Calculated properties

Task: estimate the DFT-r2SCAN result for Ag2CaSe2 [#164] (remark: doubtful).
Answer: low-frequency dielectric constant 15.0

Task: estimate the DFT-HSE06 result for InNiRuZr [#216].
Answer: lowest Γ-point phonon frequency excluding acoustic modes (imaginary reported as negative) 154.2 cm^-1

Q: What does DFT-r2SCAN give for V2Co3 [I4/mmm]?
A: The cell parameter a is 2.539 Å, the c-axis lattice parameter is 17.74 Å, the mass per unit volume is 8.092 g cm⁻³ and the mean nearest-neighbour distance is 2.463 Å.

Q: What does DFT-HSE06 give for Pt2TiHfCa [#119]?
A: The electronic density of states near the Fermi level (within about 0.2 eV) is 0.400 states/eV per atom, the G_Hill is 41.08 GPa, the VRH Young's modulus is 110.5 GPa, the C11 is 181.2 GPa, the C12 is 89.53 GPa and the C13 is 93.42 GPa.

Task: estimate the Stillinger-Weber (force field) result for Hg2CdSeTe2 [Cm].
Answer: bulk modulus K 45 GPa

Task: estimate the DFT-r2SCAN result for Si4GeSn3 [Cm] (-3% uniaxial strain along [100]).
Answer: maximum distance from Sn to its first-shell neighbors 2.723 Å and mean lateral strain ε_lat 0.654 %

Task: estimate the DFT-HSE06 result for rock-salt gallium nitride (biaxially strained by -3% in the (111) plane).
Answer: cell parameter a 4.140 Å, mass per unit volume 7.846 g cm⁻³, mean nearest-neighbour distance 2.070 Å, d_min(Ga–first shell) 2.070 Å, maximum distance from Ga to its first-shell neighbors 2.070 Å and lattice strain perpendicular to the (111) planes 1.029 %
Experimentally, unstrained GaN (wurtzite, P63mc) has a density of 6.1 g/cm³ (300 K).

Task: estimate the PET-OMAD-S (machine-learned potential) result for WTiTa2Si4 [#25].
Answer: lowest Γ-point phonon frequency excluding acoustic modes (imaginary reported as negative) 83.52 cm^-1